First-principles data

Ba2TcH7 in Cm by DFT (r2SCAN) → transverse speed of sound in a polycrystal 1.746 km/s, elastic Debye temperature 240.6 K
rubidium thallium copper iodide (RbTlCu₂I₄) in I222 by DFT (PBEsol) → mean electronic relative permittivity 4.968, long-wavelength refractive index (mean over directions) 2.229